Simulation summary

PET-OMat-S (machine-learned potential) gives CaPb₄TeSe₄ (space group I4/m, no. 87) a compression modulus of 44 GPa. r2SCAN gives Sr₂MgGa₂As₄ (space group C2/m, no. 12) a unit cell dimension a of 15.62 Å, a b-axis lattice constant of 4.005 Å, a c-axis length of 7.332 Å, a calculated density of 4.890 g/cc, an average nearest-neighbor distance ⟨d_NN⟩ of 2.649 Å and an angle β between the conventional lattice vectors a and c of 109.0 degrees. r2SCAN predicts that SrCa₂PbTe₄ (space group P2/m, no. 10) has a unit cell dimension a of 7.963 Å, a b-axis lattice constant of 4.598 Å and a c-axis length of 7.995 Å. PET-OMat-S (machine-learned potential) gives a Hf₃Ti₂C₂N₃(010) slab (space group Imm2, no. 44) (4.5 Å thick film) a surface energy γ of 1.4 J/m^2. HSE06 gives an ordered Rb₀.₅K₀.₅C(010) slab (space group Pnma, no. 62) (11.4 Å thick film) an EA of 0.7 eV. HSE06 predicts that Mg_{Co} in olivine-type CoPO₄ (1-in-8 replacement) (remark: not the ground state) has a computed largest E_g near the Fermi energy of 2.353 eV, a computed energy gap between occupied and unoccupied states of 0.000 eV, a net magnetic moment of the simulation cell (spin only) of 29 μB and a highest spin magnetic moment among all atomic sites of 3.183 μB. PBEsol+DMFT gives Ga_{Si} in Co₃Si (space group P6₃/mmc, no. 194) (1-in-6 replacement) a largest screened d-shell local moment in the paramagnetic phase of 0.408 μB and a largest unscreened (instantaneous) d-shell local moment of 1.475 μB. vdW-DF-C09 gives S_{C} in 3R graphite (C) (1-in-64 replacement) (remark: doubtful: it includes the strain energy of another functional's geometry) a substitution energy E_sub of 3.7 eV. HSE06 gives an ordered Sn₀.₅Ge₀.₅Te(010) slab (space group Cm, no. 8) (10.7 Å thick film) an EA of 4.1 eV. HSE06+D3(BJ) gives Se_{W}⁰ (next to 3 S and 3 Se) in ordered WS₀.₅SeTe₀.₅ (space group P3m1, no. 156) (24-atom simulation cell) (remark: doubtful: the k-points may have missed a band edge, or a crossing of bands) a computed energy gap between occupied and unoccupied states of 0.571 eV. DD-RSH-CAM gives red lead (Pb₃O₄) a computed largest E_g near the Fermi energy of 2.543 eV and a computed energy gap between occupied and unoccupied states of 2.543 eV. In experiments on Pb3O4 (P42/mbc), the band gap is 2.25 eV (red lead). WC gives a TiTaAl₄(010) slab (space group Cmcm, no. 63) (18.2 Å thick film) (remark: doubtful: it includes the strain energy of another functional's geometry) a surface energy γ of 2.0 J/m^2. r2SCAN gives Se substituting for S (next to 3 Hg and 1 Zn) in HgZn3S3Te (space group P3m1) (1 in 12) a unit cell dimension a of 4.037 Å, a c-axis length of 13.33 Å, a mean dopant-site bond length (CN = 4) of 2.570 Å and a ΔV/V (per-atom volumes) of 0.856 %. r2SCAN gives a Fe₇GaAl₄(10-10) slab (space group P-3m1, no. 164) (10.5 Å thick film) a N(E) within ~0.2 eV of E_F of 0.556 states/eV per atom, a spin polarization ratio near the Fermi energy of -27.52 % and a highest spin magnetic moment among all atomic sites of 2.861 μB. r2SCAN gives a RbErO₂(11-20) slab (space group R-3m, no. 166) (5.2 Å thick film) a surface energy γ of 1.4 J/m^2. r2SCAN+rVV10 gives Al_{Ni} in TiNiP (space group Pnma, no. 62) (1-in-8 replacement) a N(E) within ~0.4 eV of E_F of 0.573 states/eV per atom.